{"formula": "Si32P4O74 model of phosphosilicate glass with one phosphorus atom per eight silicon atoms", "case": "reaction P=O + H2 → P(H)-OH of one molecule with one P=O bond, averaged over 3 representative bonds", "xc": "r²SCAN on r²SCAN+rVV10 geometries", "remark": "barely checked against measurements; the glass is a bond-switching model; probably about 0.2 eV too low, to judge by coupled cluster on molecules", "transition-state energy (relative to the free gas and the empty glass) [eV]": 2.28, "activation barrier (from the molecule's lowest state beside the bond) [eV]": 2.31}